H$_8$CdCuO$_4$Cl$_4$ [P$\bar{1}$, #2], S$_{Cl}$ (2-fold site), 1 in 12 by DFT (r2SCAN) -> net spin moment of the cell 4 μB, largest spin moment on one atom 0.729 μB
fergusonite NbLaO$_4$, Zn$_{Nb}$, 1 in 4 by r2SCAN+rVV10 -> net spin moment of the cell 3 μB, largest spin moment on one atom 0.835 μB
Al4PAs3 [Pm], neutral As vacancy (site 3 of 3), 32-atom cell by DFT (r2SCAN) -> net spin moment of the cell 0.999 μB, largest spin moment on one atom 0.075 μB
AgAuC$_4$N$_4$ [P2/c, #13], Se$_{N}$ (site 2 of 2), 1 in 16 by DFT-PBEsol -> net spin moment of the cell 1 μB, largest spin moment on one atom 0.197 μB